First-principles data

MgIr2Ga2 intermetallic (space group P4/mbm) | MACE-MPA-0 (machine-learned potential) | wavenumber of the lowest-lying optical phonon at the Brillouin zone centre (negative if imaginary): 24.93 cm⁻¹
Cd5ZnSe5Te (space group P3) | Stillinger-Weber (force field) | wavenumber of the lowest-lying optical phonon at the Brillouin zone centre (negative if imaginary): 70.64 cm⁻¹
NaLiTa2S4 (sodium lithium tantalum sulfide) (space group P-3m1) | rVV10 | wavenumber of the lowest-lying optical phonon at the Brillouin zone centre (negative if imaginary): 43.68 cm⁻¹
Rb4KI5 (rubidium potassium iodide) (space group Immm) | PET-OMat-S+D3(BJ) (machine-learned potential) | wavenumber of the lowest-lying optical phonon at the Brillouin zone centre (negative if imaginary): 20.87 cm⁻¹
NbPt2Al5 intermetallic (space group I4/mmm) | MACE-MPA-0 (machine-learned potential) | wavenumber of the lowest-lying optical phonon at the Brillouin zone centre (negative if imaginary): 56.23 cm⁻¹
V4Co5Sb5 (vanadium cobalt antimonide) (space group I-4) | PET-OMat-S (machine-learned potential) | wavenumber of the lowest-lying optical phonon at the Brillouin zone centre (negative if imaginary): 94.79 cm⁻¹
VPt4Se8Te2 (space group P3m1) | rVV10 | wavenumber of the lowest-lying optical phonon at the Brillouin zone centre (negative if imaginary): 17.44 cm⁻¹
Ag5Cu4 intermetallic (space group I4/mmm) | PET-OMat-S (machine-learned potential) | wavenumber of the lowest-lying optical phonon at the Brillouin zone centre (negative if imaginary): 43.84 cm⁻¹
SrGaSiH (space group P3m1), -1.2% biaxial strain in the (10-10) plane | DFT-HSE06 | wavenumber of the lowest-lying optical phonon at the Brillouin zone centre (negative if imaginary): 129.9 cm⁻¹
La4Pd3Li (space group Pmm2) | PET-OMAD-S (machine-learned potential) | wavenumber of the lowest-lying optical phonon at the Brillouin zone centre (negative if imaginary): 33.93 cm⁻¹
Sr2Au3AlGe4 (space group P-4m2) | SevenNet-0 (machine-learned potential) | wavenumber of the lowest-lying optical phonon at the Brillouin zone centre (negative if imaginary): -44.74 cm⁻¹
LaAuIn5 intermetallic (space group P4/mmm) | SevenNet-0 (machine-learned potential) | wavenumber of the lowest-lying optical phonon at the Brillouin zone centre (negative if imaginary): 29.47 cm⁻¹
Sr2MgGeN (space group P21/m) | PET-OMat-S (machine-learned potential) | wavenumber of the lowest-lying optical phonon at the Brillouin zone centre (negative if imaginary): 42.49 cm⁻¹
KAgPtF6 (potassium silver platinum fluoride) (space group P312) | PET-MAD-S 1.6 (machine-learned potential) | wavenumber of the lowest-lying optical phonon at the Brillouin zone centre (negative if imaginary): 31.24 cm⁻¹
LiIrGe2O6 (space group R3) | DFT-PBEsol | wavenumber of the lowest-lying optical phonon at the Brillouin zone centre (negative if imaginary): 174.8 cm⁻¹
Cd2Zn4Se3S3 (space group P1) | PET-OMAD-S (machine-learned potential) | wavenumber of the lowest-lying optical phonon at the Brillouin zone centre (negative if imaginary): 47.10 cm⁻¹
Rb3NiH6 (rubidium nickel hydride) (space group Fm-3m) | DFT-PBEsol | wavenumber of the lowest-lying optical phonon at the Brillouin zone centre (negative if imaginary): 76.28 cm⁻¹
MgCd3STe3 (space group R3m) | DFT-PBEsol | wavenumber of the lowest-lying optical phonon at the Brillouin zone centre (negative if imaginary): 23.80 cm⁻¹
Ga7Sb3As4 (space group R3m) | MACE-MPA-0 (machine-learned potential) | wavenumber of the lowest-lying optical phonon at the Brillouin zone centre (negative if imaginary): 26.97 cm⁻¹
Zn2Al3 intermetallic (space group P-3m1) | PET-OMAD-S (machine-learned potential) | wavenumber of the lowest-lying optical phonon at the Brillouin zone centre (negative if imaginary): 70.52 cm⁻¹
Zr4HfVN6 (zirconium hafnium vanadium nitride) (space group C2/m) | PET-OMat-S (machine-learned potential) | wavenumber of the lowest-lying optical phonon at the Brillouin zone centre (negative if imaginary): 113.5 cm⁻¹
Hg3S2Se (space group P-4m2) | Stillinger-Weber (force field) | wavenumber of the lowest-lying optical phonon at the Brillouin zone centre (negative if imaginary): 33.27 cm⁻¹
Al3VC2P2 (space group P-3m1) | DFT-PBEsol | wavenumber of the lowest-lying optical phonon at the Brillouin zone centre (negative if imaginary): 50.84 cm⁻¹
Pb2OSe (space group P4/nmm) | DFT-PBEsol | wavenumber of the lowest-lying optical phonon at the Brillouin zone centre (negative if imaginary): -77.84 cm⁻¹
BeHgSn2As4 (beryllium mercury tin arsenide) (space group I-4) | PET-MAD-S 1.6 (machine-learned potential) | wavenumber of the lowest-lying optical phonon at the Brillouin zone centre (negative if imaginary): 53.39 cm⁻¹
CsAgGeF6 (space group P312) | PET-MAD-S 1.6 (machine-learned potential) | wavenumber of the lowest-lying optical phonon at the Brillouin zone centre (negative if imaginary): 12.48 cm⁻¹
monochlorogermane (space group Cmc21) | PET-OMAD-S+D3(BJ) (machine-learned potential) | wavenumber of the lowest-lying optical phonon at the Brillouin zone centre (negative if imaginary): 59.39 cm⁻¹
cadmium carbodiimide (space group I-42d), in the unit cell of ZnCN2 | DFT-PBEsol | wavenumber of the lowest-lying optical phonon at the Brillouin zone centre (negative if imaginary): -81.69 cm⁻¹ | average ε∞: 4.300 | directionally averaged long-wavelength refractive index: 2.074 | linear birefringence (e-ray index minus o-ray index): 0.378
Hf3Zr3PtLi intermetallic (space group R3) | DFT-PBEsol | wavenumber of the lowest-lying optical phonon at the Brillouin zone centre (negative if imaginary): 51.29 cm⁻¹
C10H2Cl2O2S2 (space group P21/c) | rVV10 | wavenumber of the lowest-lying optical phonon at the Brillouin zone centre (negative if imaginary): 15.77 cm⁻¹
BaCaPb intermetallic (space group P4/nmm) | DFT-HSE06 | wavenumber of the lowest-lying optical phonon at the Brillouin zone centre (negative if imaginary): 46.55 cm⁻¹
Ga7N2P3As2 (space group R3m) | PET-OMAD-S (machine-learned potential) | wavenumber of the lowest-lying optical phonon at the Brillouin zone centre (negative if imaginary): 38.40 cm⁻¹